Zr2TiMoC4 (space group R3m, no. 160), neutral native carbon interstitial, pure-element reservoirs, 32-atom supercell; r2SCAN; formation energy: 3.42 eV
Sc2O (space group I41/amd), (110) surface, 10.8 Å film; r2SCAN; work function: 3.18 eV